First-principles data

Q: What does r2SCAN meta-GGA give for HfZr4N4 [C2/m]?
A: The shear modulus is 115 GPa and the modulus of elasticity in tension is 294 GPa.

Q: What does r2SCAN meta-GGA give for Ti₄NbGe₃ [#140]?
A: The shear modulus is 73 GPa and the modulus of elasticity in tension is 187 GPa.

Task: estimate the r2SCAN meta-GGA result for LiBC4N4 [P-43m].
Answer: shear modulus 6 GPa and modulus of elasticity in tension 16 GPa

Task: estimate the r2SCAN meta-GGA result for GaAl₄Sb₅ [#44].
Answer: shear modulus 33 GPa and modulus of elasticity in tension 83 GPa

Task: estimate the r2SCAN meta-GGA result for Nb₂MoOs [#225].
Answer: shear modulus 122 GPa and modulus of elasticity in tension 317 GPa

Q: What does r2SCAN meta-GGA give for Hf₂TcIr [#225]?
A: The shear modulus is 114 GPa and the modulus of elasticity in tension is 291 GPa.

Task: estimate the r2SCAN meta-GGA result for Sr₂Au₃Zn₂ [#63].
Answer: shear modulus 20 GPa and modulus of elasticity in tension 54 GPa

Task: estimate the r2SCAN+rVV10 result for Ca₃Bi₂Te₆ [#166].
Answer: shear modulus 21 GPa and modulus of elasticity in tension 53 GPa